Compound	Symmetry	System	Functional	Remark	Surface energy [J/m2]
AgSbSe3	C2/m	(100) surface, 20.4 Å film	DFT (PBEsol)	-	0.24
trigonal La₃As₂S	P3̄m1	(112̄0) facet, film thickness 12.8 Å	hybrid DFT (HSE06)	doubtful: it includes the strain energy of another functional's geometry	1.16
cubic Cs₂NaTiCl₆	Fm3̄m	(110) facet, film thickness 14.6 Å	DFT (PBEsol)	-	0.21
tetragonal RaCd₂P₂	I4/mmm	(100) facet, film thickness 8.5 Å	DFT (PBEsol)	-	0.79